Simulation summary

crystal, space group, method, result
SnSi2Ge3, P3m1, GGA-PBEsol, unit-cell edge length a 4.049 angstrom; cell length c 9.971 angstrom; ρ_calc 4.607 g cm⁻³; mean NN distance 2.448 angstrom; shortest Si–neighbor distance in the first coordination shell 2.407 angstrom; maximum distance from Si to its first-shell neighbors 2.595 angstrom
LiLuRuH6, F-43m, r²SCAN, V/N 8.4 Å3/atom